Calculated properties

Compound; Space group; System; Theory; Calculated maximum gap around the Fermi energy [eV]; Calculated energy gap between occupied and unoccupied states [eV]; experiment
gamma-InSe; R3m; Au substituting for In (site 2 of 2), 1 in 14; DFT-r2SCAN; 0.360; 0.233; undoped InSe (rhombohedral, R3m): band gap 1.32 eV (indirect)
PbO; No. 19; In dopant on a Pb site (InPb) (site 2 of 2), 1 in 16; DFT-r2SCAN; 0.873; 0.873; undoped PbO (phase not stated): band gap 2.8 eV
Cu2GaAlS4; I-42m; Zn substituting for Cu, 6.25% Zn; DFT-r2SCAN; 1.200; 0.000; -
WK3O3F3; No. 146; -; DFT-HSE06; 6.196; 6.196; WK3O3F3 (phase not stated): band gap 4.3 eV (single crystal, inter-band transition energy)
NaBC; No. 187; Ge dopant on a B site (GeB), 1 in 12; r2SCAN+D3(BJ); 0.522; 0.000; -
ZnSiO3; No. 160; -; PBEsol+U; 2.460; 2.460; -
MgSnSi2O6; C2/c; neutral Mg-on-Sn antisite, 60-atom cell; DFT-HSE06; 4.373; 4.373; -
Al2BaTe4; No. 125; Cs dopant on a Ba site (CsBa), 1 in 4; DFT-HSE06; 2.342; 0.000; -